DFT results

Ir2Ga3 (P-3m1); PET-OMat-S (machine-learned potential); C44: 39.48 GPa; isotropic Poisson ratio (VRH): 0.360; polycrystalline longitudinal sound velocity: 4.300 km s⁻¹; polycrystalline transverse sound velocity: 2.010 km s⁻¹; elastic Debye temperature θ_D: 265.8 K